| formula | system | functional | remark | result |
|---|---|---|---|---|
| amorphous indium-zinc oxide (5:1 In:Zn) | In atom (bonded to 5 O; to 6 O without the defect; 2.55 Å from the defect) at an O vacancy holding one H (charge +1; as H on metal; the missing O was bonded to 2 In and 1 Zn; nearest metals Zn at 1.9 Å, In at 2.2 Å, In at 2.6 Å, Zn at 2.7 Å and In at 3.3 Å) | r2SCAN | such values missed their lab check, which had only other elements; a learned potential made the glass; includes a lasting rearrangement of the glass | quadrupole coupling constant C_Q of ¹¹⁵In -235 MHz; η (EFG) 0.60 |
| amorphous mixed oxide of indium, gallium and zinc in the atomic proportions 3:1:1 | In atom (bonded to 6 O; 2.94 Å from the defect) at an O vacancy (charge 0; the missing O was bonded to 2 In and 1 Ga; nearest metals In at 1.4 Å, Ga at 1.8 Å, In at 2.9 Å, In at 3.3 Å and Zn at 3.5 Å) | HSE06 on r2SCAN geometries | such values missed their lab check, which had only other elements; a learned potential made the glass; includes a lasting rearrangement of the glass | quadrupole coupling constant C_Q of ¹¹⁵In 198 MHz |